Simulation summary

| crystal | system | method | result |
|---|---|---|---|
| α-cristobalite SiO₂(101) surface with 4.9 single silanol groups/nm² | reaction O-BBr2* + H2O → O-BBr(OH)* + HBr (co-reactant's ligand exchange; following O-H* + BBr3 → O-BBr2* + HBr; the grafted B is bonded to one O of the surface), slab area 1.63 nm² per cell | r2SCAN+rVV10 | zero-point correction to the activation barrier (from the adsorbed state) -0.11 eV; zero-point correction to the transition-state energy (relative to the separated reactants) 0.05 eV; zero-point correction to the adsorption energy before reaction 0.16 eV; zero-point correction to the reaction energy (from the separated reactants to the separated products) -0.01 eV |
| Si(110):H (1 H per top Si) | etch step Br2(g) → Br (held as an anion, near the surface but with no covalent bond to it) + Br (on the site's own Si and its neighbour Si), with the surface's Si-Si (the named bond) parted (the first reaction of Br2 near the Si-Si chain bond of (*Si)(*SiH)SiBr2; once the site has reacted with 1 HBr), supercell cross-section 1.25 nm² | r2SCAN+rVV10 | zero-point correction to the activation barrier (from the adsorbed state) -0.02 eV; zero-point correction to the transition-state energy (relative to the separated reactants) 0.00 eV; zero-point correction to the adsorption energy before reaction 0.01 eV; zero-point correction to the reaction energy (from the separated reactants to the product) 0.02 eV |